Simulation summary

- W4Mo (C2/m), +1.6% biaxial strain in the (100) plane: EAM (force field) energy relative to the unstrained cell 13.28 meV/atom, mean in-plane stress, positive in tension 8.210 GPa
- AuLi2Sb (F-43m, cubic): r²SCAN density of states within about 0.2 eV of the Fermi level 0.053 states/eV per atom
- fcc antimony (Fm-3m, cubic): GGA-PBEsol density of states within about 0.2 eV of the Fermi level 0.690 states/eV per atom
- Ge3Sn (C2/m, monoclinic): GGA-PBEsol lattice constant a 15.46 Å, lattice constant b 4.158 Å, lattice constant c 7.206 Å, density 5.439 g/cm³, mean distance to the nearest neighbour 2.509 Å, β of the conventional cell 117.4 °